CoCu8 (space group I4/mmm) was studied in EAM (force field), where its bulk modulus equals 134 GPa.
Within DFT-HSE06, monoclinic CaSbN (space group P21/m, no. 11) is found to have a bulk modulus of 58 GPa.
cubic Mg6SnPbNF (space group F-43m, no. 216) was studied in SevenNet-0 (machine-learned potential), where its bulk modulus equals 59 GPa.
tetragonal Ba2ZrTiN4 (space group I-4, no. 82) was studied in PET-OMAD-S (machine-learned potential), where its bulk modulus equals 84 GPa.
Within MACE-MPA-0 (machine-learned potential), Sr2YFeO6 (space group Fm-3m) (remark: not the ground state) is found to have a bulk modulus of 116 GPa.
Mg4ZnCd3In4 (space group P-43m) was studied in DFT-PBEsol, where its bulk modulus equals 45 GPa.
Within rVV10, Y2ZrN2 (space group R-3m) is found to have a bulk modulus of 115 GPa.
Within DFT-r2SCAN, Si5Se7 (space group C2/m) (remark: doubtful: it relaxed to a cell whose proportions differ from the given one's by over 8%) is found to have a bulk modulus of 23 GPa.
Within SevenNet-0 (machine-learned potential), orthorhombic Ba2MgSi (space group Amm2, no. 38) is found to have a bulk modulus of 27 GPa.
Within DFT-HSE06, rhombohedral Ti3Cr2 (space group R-3m, no. 166) is found to have a bulk modulus of 169 GPa.
Within DFT-PBEsol, trigonal FrKAg2Te2 (space group P-3m1, no. 164) is found to have a bulk modulus of 27 GPa.
cubic Ir7Al (space group Fm-3m, no. 225) was studied in PET-MAD-S 1.6 (machine-learned potential), where its bulk modulus equals 259 GPa.
Within PET-MAD-S 1.6+D3(BJ) (machine-learned potential), trigonal MgBe2F6 (space group P-31m, no. 162) is found to have a bulk modulus of 133 GPa.
Within DFT-PBEsol, tetragonal CaYIr2 (space group P4/mmm, no. 123) is found to have a bulk modulus of 111 GPa.
trigonal In6N3PAs2 (space group P31m, no. 157) was studied in PET-MAD-S 1.6 (machine-learned potential), where its bulk modulus equals 84 GPa.
YCu2Al3 (space group P6/mmm) was studied in DFT-HSE06, where its bulk modulus equals 101 GPa.
Within SevenNet-l3i5 (machine-learned potential), tetragonal BiScO2S (space group P4mm, no. 99) is found to have a bulk modulus of 90 GPa.
trigonal MgCd2ZnS4 (space group P3m1, no. 156) was studied in PET-MAD-S 1.6 (machine-learned potential), where its bulk modulus equals 62 GPa.
Within DFT-PBEsol, LaCo4Al3 (space group R-3m) is found to have a bulk modulus of 117 GPa.
In6Si5 (space group R-3c) was studied in PET-MAD-S 1.6 (machine-learned potential), where its bulk modulus equals 59 GPa.
Within DFT-PBEsol, rhombohedral Cd3Al2Te6 (space group R3, no. 146) is found to have a bulk modulus of 28 GPa.
Within DFT-PBEsol, Y2SiTe (space group I41/amd) is found to have a bulk modulus of 68 GPa.
Within MACE-MPA-0+D3(BJ) (machine-learned potential), monoclinic Cd3ZnHgSe3Te2 (space group Cm, no. 8) is found to have a bulk modulus of 44 GPa.
tetragonal Sr2SnAgN (space group P4/mmm, no. 123) was studied in PET-OMAD-S (machine-learned potential), where its bulk modulus equals 50 GPa.